Calculated properties

Formula; Space group; System; Method; Remark; Result; lab value
AgTl2GaF6; P-3m1; -; MS2; -; calculated lowest direct bandgap 3.367 eV; -
C2INO; P-1; at 4 GPa; HSE06+D3; -; calculated lowest direct bandgap 2.305 eV; -
MgSiO3 post-perovskite; Cmcm; -1% uniaxial strain along [010]; PBEsol; -; "lowest ω_opt(Γ) (< 0 if imaginary) 216.5 cm⁻¹; isotropic average of the lattice thermal conductivity tensor at 300 K 17.59 W/m·K; average lattice thermal conductivity of the isotopically pure crystal at 300 K 17.92 W/m·K"; unstrained MgSiO3 (enstatite, Pbca): thermal conductivity = 4.5 W/(m K) (298 K, average of literature measurements, mostly 20-35 C)
VNb2; P-3m1; -; LAK; -; DOS within ~0.2 eV of EF 1.567 states/eV per atom; -
KMg4SbBi2; P4/mmm; +1.6% uniaxial strain along [001]; HSE06; -; avg. transverse strain εT -0.172 %; -
Ge3Si7; R3m; +1.5% biaxial strain in the (0001) plane, other dimensions held; PBEsol; -; "strain energy Es 6.217 meV/atom; average in-plane stress (tensile positive) 3.092 GPa"; -
HgBe4Se4Te; Imm2; -; PET-OMAD-S (machine-learned potential); -; ΔHf -0.55 eV per atom; -
BaAgBi; P-6m2; -; MS-PBEl; -; DOS within ~0.2 eV of EF 0.083 states/eV per atom; -
Mg3Zn2Se2Te3; R3m; +2% biaxial strain in the (10-10) plane; PET-MAD-S 1.6 (machine-learned potential); -; cell volume per atom 29.5 Å³ per atom; -
Sr2Pt3Sn; R-3m; -; PBEsol; -; "elastic modulus C33 186.8 GPa; elastic modulus C44 28.26 GPa; Drude ħω_p (rms average over x, y and z) 5.080 eV; in-plane Drude plasma frequency 3.981 eV; ħω_p,c 6.762 eV; ⟨ρλ⟩ (orientational average) 12.39 10⁻¹⁶ Ω m²"; -
CV2; P-3m1; -; LDA; -; lowest ω_opt(Γ) (< 0 if imaginary) 223.4 cm⁻¹; -
Cu7Al; Fm-3m; -; PBEsol; without LO-TO splitting; highest optical phonon frequency at Γ 319 cm⁻¹; -